DFT results

PBE predicts that beta-silicon nitride (P6₃/m, #176) (-3% uniaxial strain along [1-100], other dimensions held) has a mean distance to the closest neighbouring atom of 1.725 Å, a minimum first-shell distance around N of 1.718 Å and a longest N bond length in the first coordination shell of 1.739 Å.
r2SCAN predicts that Sr2AlNbO6 (P4/mmm) (+1.5% uniaxial strain along [100], other dimensions held) has a mean distance to the closest neighbouring atom of 2.089 Å, a minimum first-shell distance around O of 1.941 Å and a longest O bond length in the first coordination shell of 1.995 Å.